First-principles data

Within r2SCAN, Si: silicon with 1 As, 1 F and 2 H added, and 2 Si removed, structure 051e50 is found to have an E − E_start of -2.43 eV.
Within PBEsol, HfO2: monoclinic HfO2 with 1 Ti and 2 H added, and 1 Hf removed, structure 8ffe97 is found to have an E − E_start of -1.89 eV.